According to ωB97X-D3(BJ), the exchange reaction IrH2F4(g) + SiH4(g) → IrH3F3(g) + SiH3F(g) (remark: a species has a lower, rearranged form; a species is a high-lying quartet, not what would really form) has a new Ir–H bond length in the first product of 1.58 Å, an Ir-H Mayer BO (bond formed, product 1) of 0.85 and an Ir Hirshfeld charge (first product) of 0.54 e.